Simulation summary

Formula	Space group	Method	Remark	Magnetic moment [μB per atom]	experiment
α-MnS	Fm-3m	HSEsol	in its own antiferromagnetic order	0.0	-
hcp Dy	P63/mmc	AM05	4f moments left out	0.0	saturation moment per atom 10.2 μB (extrapolated to 0 K)